Computed values

We ran ωB97M-V/SMD//B3LYP-D4 on neutral In–As bond hydrolysis in In(OH)2(H2O)–AsH2 (InAs cluster model) in water (no additional explicit waters, 1 M etchant, hydrolysis path) (remark: this method missed its lab check; in ωB97M-V/SMD it lies below a neighboring minimum, so is no barrier from that side; includes the metal's uptake of water; the metal may hold too few waters) and found that its Gibbs free energy of TS2 (In–As bond cleavage) relative to the separated reactants at 25 °C is 64.0 kJ mol⁻¹.
When the reaction AsH2C(CH3)3(g) → AsHC(CH3)3* + H* (dissociative adsorption) at the two atoms of one dimer (bare As and bare As) on clean InAs(001) β2(2×4) (top-layer dimer, 2.96 nm² cell) is calculated with r2SCAN+rVV10 (remark: this method missed its lab check on barriers), the energy of the transition state above the separated reactants is 0.45 eV and the reverse barrier relative to an intermediate state is 1.40 eV.
When the band of the N-C stretch of CH3 bonded to N (mixed with the N-C stretch of CH2 bonded to C and N; C-C stretch of CH3 bonded to C; the highest in wavenumber of 3 such; one mode per cell) at the reacting site after the step N-H* + Hf(NEtMe)4 → N-Hf(NEtMe)3* + HNEtMe on (10-10) face of AlN whose topmost Al atoms each carry one NH2 and whose topmost N atoms each carry one H (computational cell 0.9 nm² in area) is calculated with r2SCAN+rVV10 (remark: the product may have lower forms), the average length of the stretching bonds is 1.452 Å.
We ran r2SCAN ΔSCF on r2SCAN+rVV10 geometries on a C atom (in C6H14NSi; bonded to 3 H and C; one of 4 alike) of reacted SiH3(NiPr2) (split into C6H14NSi (on Rh) and 3 × H (on Rh)) on clean Rh(111) (adsorption density 1.01 nm⁻²) (remark: not checked against measurements; other products may be lower; the hole is probably overscreened in this small cell; a charge-transfer final state, so the main line may lie higher) and found that its E_B(C 1s) + Φ(adsorbate-free surface) − E_B(C 1s, C bonded to 3 H and C in SiH3(NiPr2) gas) is -0.57 eV.
When Ni(CH3CH(CH2)NCHCHNCH(CH3)CH3) adsorbed on Al-terminated NiAl(100) is calculated with rev-vdW-DF2, the net Bader charge of the adsorbate is -3.69 e, the ΔΦ (after minus before adsorption) at one adsorbate per 1.49 nm² is -0.60 eV and the highest harmonic vibrational frequency of the adsorbate is 3013 cm^-1.
When interstitial Ge in OH-containing a-SiO2 at one OH group per six Si (q = +2, midgap Fermi level, mean over the most stable site in each supercell) is calculated with DD-PBE0 on r2SCAN geometries (remark: not checked against measurements; the glass is a bond-switching model), the insertion energy relative to an isolated Ge atom is -1.72 eV.
When antisite mixing between the sublattices of CoSi2 [Fm-3m, cubic] (LRO parameter η = 0.89 (η = 1 perfectly ordered, η = 0 random), spins initialized parallel) is calculated with PBEsol, the approx. Co share of PDOS(E_F) is 80 % and the approx. Si share of PDOS(E_F) is 20 %.
When Re migration by the vacancy mechanism in ScAl [Pm-3m] (on Al's site, paired with a vacancy of Al, rich limits set by the pure elements or spontaneous vacancies, ignoring other compounds) is calculated with r2SCAN (remark: this method missed its lab check; diffusion in real samples may be far faster), the Q with thermal equilibrium vacancies (Sc-rich limit) is 3.58 eV and the Q with thermal equilibrium vacancies (Al-rich limit) is 4.56 eV.
When a Ta(Zn) center in Zn4SeS3 [P-43m, cubic] (alloy with an ordered atomic arrangement) is calculated with HSE06, the highest thermodynamically stable charge state is 3 e.
We ran rev-vdW-DF2 on Hf substituting for B in free-standing single-layer h-BN and found that its charge state with the lowest formation energy at midgap E_F is 0.00 e.
When Y on Zr's site next to a vacancy of O in HfZrO4 [Pc] (on the O site with 1 Hf + 2 Zr neighbours at a mean 2.11 Å, net spin 1 μB at charge +2 and 0 μB at charge +1) is calculated with HSE06 (remark: such energies were too low in their lab check), the vertical photoluminescence energy for electron capture at charge +2 is 3.70 eV.
When a Ni(Ti) center in anatase TiO2 [I4_1/amd, tetragonal] (total spin moment of 1 μB in the -1 charge state and 2 μB in the -2 charge state) is calculated with DD-r2SCAN (remark: such barriers missed their lab check, and real ones can be far lower), the classical electron trapping barrier from configuration-coordinate potential energy curves, defect charge -1 before capture is 0.33 eV.